SnGe2Se2Te (space group Cmc21), (110) surface, 5.7 Å film by DFT-PBEsol => surface formation energy 0.16 J/m^2
Ti2PdN(11-20) (space group No. 166), 7.3 Å thick film by MACE-MPA-0 (machine-learned potential) => surface formation energy 1.90 J/m^2
ZrOsAs(10-10) (space group No. 189), 22.7 Å thick film by PET-OMAD-S (machine-learned potential) => surface formation energy 2.19 J/m^2
LaNiAu2(001) (space group No. 63), 15.0 Å thick film by PET-OMat-S (machine-learned potential) => surface formation energy 1.04 J/m^2
Mn3Co(0001) (space group No. 194), 7.8 Å thick film by DFT-r2SCAN => surface formation energy 3.05 J/m^2
Co5Te6(10-11) (space group No. 148), 16.2 Å thick film by DFT (LDA) (remark: doubtful: it includes the strain energy of another functional's geometry) => surface formation energy 0.76 J/m^2
Pb4GeTe5(110) (space group No. 79), 14.2 Å thick film by DFT-r2SCAN => surface formation energy 0.26 J/m^2
Li2O(001) (space group No. 136), 13.8 Å thick film by r2SCAN+D4 (remark: doubtful: it includes the strain energy of another functional's geometry) => surface formation energy 1.39 J/m^2
WRhPtNi(100) (space group No. 119), 9.5 Å thick film by rev-vdW-DF2 (remark: doubtful: it includes the strain energy of another functional's geometry) => surface formation energy 3.06 J/m^2
Sc2PdSi2(100) (space group No. 127), 9.5 Å thick film by TM (remark: doubtful: it includes the strain energy of another functional's geometry) => surface formation energy 1.96 J/m^2
Co3AuSn2 (space group P-3m1), (10-10) surface, 11.2 Å film by DFT-HSE06 (remark: doubtful: it includes the strain energy of another functional's geometry) => surface formation energy 0.33 J/m^2
La3Pd(100) (space group No. 62), 7.2 Å thick film by DFT-r2SCAN => surface formation energy 0.88 J/m^2
IrAsTe(001) (space group No. 14), 12.4 Å thick film by LAK (remark: doubtful: it includes the strain energy of another functional's geometry) => surface formation energy 0.79 J/m^2
Ni5Al(10-10) (space group No. 189), 11.2 Å thick film by r2SCAN+rVV10 (remark: doubtful: it includes the strain energy of another functional's geometry) => surface formation energy 2.85 J/m^2
MnRhTe (space group F-43m), (110) surface, 6.4 Å film by r2SCAN+SOC (remark: doubtful: it includes the strain energy of another functional's geometry) => surface formation energy 0.92 J/m^2
Nb2VAu2 (space group I4/mmm), (001) surface, 15.2 Å film by DFT-PBEsol => surface formation energy 1.66 J/m^2
IrGeP(010) (space group No. 31), 10.8 Å thick film by PET-OMat-S (machine-learned potential) => surface formation energy 1.79 J/m^2
SrRuP (space group P4/nmm), (100) surface, 10.0 Å film by DFT-HSE06 (remark: doubtful: it includes the strain energy of another functional's geometry) => surface formation energy 1.23 J/m^2
Rb2AgAuH6 (space group I4/mmm), (100) surface, 11.7 Å film by DFT-r2SCAN => surface formation energy 0.19 J/m^2
PtNi2Ag3O6(010) (space group No. 12), 4.5 Å thick film by DFT-PBEsol => surface formation energy 0.97 J/m^2
ScIrGa(100) (space group No. 62), 12.6 Å thick film by DFT-r2SCAN => surface formation energy 1.57 J/m^2
InAl2Sb3(100) (space group No. 5), 6.7 Å thick film by DFT-PBEsol => surface formation energy 0.57 J/m^2
PtZn3(100) (space group No. 59), 8.7 Å thick film by MACE-MPA-0 (machine-learned potential) => surface formation energy 0.85 J/m^2
SrMg2Rh (space group R3m), (11-20) surface, 11.5 Å film by r2SCAN+SOC (remark: doubtful: it includes the strain energy of another functional's geometry) => surface formation energy 0.79 J/m^2